First-principles data

Crystal; Symmetry; Functional; Remark; Result
magnesium cadmium sulfide MgCdS2; No. 33; r²SCAN; -; "energy above hull 11 meV/atom; cohesive energy 3.40 eV/atom; density 3.48 g/cm³"
barium strontium indium antimonide Ba2SrIn2Sb4; No. 12; r2SCAN+rVV10; -; "elastic constant (C11) 55.6 GPa; elastic constant (C12) 22.7 GPa; elastic constant (C13) 15.2 GPa; elastic constant (C22) 59.9 GPa; elastic constant (C23) 34.4 GPa; elastic constant (C33) 54.4 GPa"
Sc4RhPdGa2 intermetallic; No. 166; r²SCAN; -; "elastic constant (C11) 171 GPa; elastic constant (C12) 82.2 GPa; elastic constant (C13) 72.7 GPa; elastic constant (C33) 183 GPa; elastic constant (C44) 33.5 GPa; elastic constant (C14) -13.0 GPa"
PdCu4Au3 intermetallic; No. 51; r²SCAN; -; resistivity times mean free path along worst axis 13.4 ×10⁻¹⁶ Ω m²
BaZn2Sn2 intermetallic; No. 129; r²SCAN; -; mean interband ε2 from 800 to 2500 nm 16
barium calcium palladium arsenide BaCaPd2As2; No. 164; r²SCAN; -; "interband ε2 (3 eV) 5.4; interband ε2 (5 eV) 6.3"
SrLa2Bi9 intermetallic; No. 123; r2SCAN+rVV10; -; "mean Bader charge (Sr) 1.35 e; mean Bader charge (La) 1.44 e; mean Bader charge (Bi) -0.47 e"
Ca2CoWO6; C2/m; r2SCAN+U; -; sizes of spin moments (with spin-orbit coupling, Co) 2.60 μB
LiGaCrO4; C2/c; HSE06; -; theoretical least direct gap 2.27 eV
diyttrium trichloride (Y2Cl3); No. 12; r2SCAN+rVV10; -; "electron mass (along b) 0.97 m_e; electron mass (at 7° from c) 1.5 m_e; electron mass (at 7° from the normal to the bc plane) 5.4 m_e"
hafnium tantalum germanide Hf2TaGe6; No. 21; r²SCAN; -; "mean Bader charge (Hf) 1.43 e; mean Bader charge (Ta) 0.98 e; mean Bader charge (Ge) -0.64 e"
Cs4IO5; I4; r2SCAN+rVV10; -; site moments (I) 0.05 μB
Ba3DyRhO6; R-3c; r2SCAN shifted to the HSE06 gap; 4f levels left out; "onset of direct absorption at 1 per μm 3.91 eV; theoretical onset above band gap 0.07 eV; onset of direct absorption at 10 per μm 4.13 eV; direct absorption at 589 nm 0.00 per μm; efficiency of an ideal solar cell 0.5 μm thick by direct absorption 0.1 %"
calcium nickel gallium germanide Ca2Ni4GaGe3; No. 115; r²SCAN; -; "shear modulus 41.1 GPa; Young's modulus 109 GPa; Poisson ratio 0.33; density 6.20 g/cm³; hydrostatic bulk modulus 106 GPa; universal anisotropy index 0.62"
Ni4Li3SbO8; No. 12; r2SCAN+U; -; "nearest neighbours (Sb–O) 1.98 Å; nearest neighbours (Li–O) 2.06 Å; nearest neighbours (Ni–O) 2.06 Å"
silver palladium gold oxide AgPd2AuO4; No. 10; r²SCAN; -; "electrons per atom (filled shells, Ag 4d) 9.8; band centre from the Fermi level (filled shells, Ag 4d) -2.98 eV; electrons per atom (filled shells, Pd 4d) 8.2; band centre from the Fermi level (filled shells, Pd 4d) -3.50 eV; electrons per atom (filled shells, Au 5d) 9.4; band centre from the Fermi level (filled shells, Au 5d) -3.51 eV"
lanthanum copper phosphide LaCuP; No. 187; r²SCAN; -; energy of formation -1.11 eV/atom
europium neptunium oxide Eu6NpO12; No. 148; r²SCAN; -; "bulk over shear modulus 2.24; longitudinal sound speed 5.25 km/s; transverse sound speed 2.78 km/s; mean sound speed 3.11 km/s; Debye temperature 377 K; minimum lattice thermal conductivity 1.0 W/(m K)"
indium telluride InTe5; No. 8; r2SCAN+rVV10; -; "shear modulus 5.1 GPa; Young's modulus 14.6 GPa; Poisson ratio 0.44; density 6.66 g/cm³; hydrostatic bulk modulus 38.6 GPa; universal anisotropy index 2.1"
magnesium indium arsenide MgIn2As2; No. 194; r²SCAN; -; resistivity times mean free path along worst axis 143 ×10⁻¹⁶ Ω m²
scandium nickel iridium silicide ScNiIrSi3; No. 139; r²SCAN; -; "elastic constant (C11) 297 GPa; elastic constant (C12) 82.6 GPa; elastic constant (C13) 109 GPa; elastic constant (C33) 329 GPa; elastic constant (C44) 85.1 GPa; elastic constant (C66) 103 GPa"
gadolinium aluminium borate (GdAl3(BO3)4); No. 155; r²SCAN; -; "bulk over shear modulus 2.27; longitudinal sound speed 8.63 km/s; transverse sound speed 4.55 km/s; mean sound speed 5.08 km/s; Debye temperature 726 K; minimum lattice thermal conductivity 2.3 W/(m K)"
Nb2Ir2In intermetallic; No. 127; r²SCAN; -; states at Fermi level with spin-orbit coupling 0.53 per eV per atom
C4H3KN2O2S; No. 13; r2SCAN+rVV10; -; "nearest neighbours (N–H) 1.03 Å; nearest neighbours (C–H) 1.08 Å; nearest neighbours (C–O) 1.26 Å; nearest neighbours (C–N) 1.35 Å; nearest neighbours (C–S) 1.68 Å; nearest neighbours (K–O) 2.72 Å"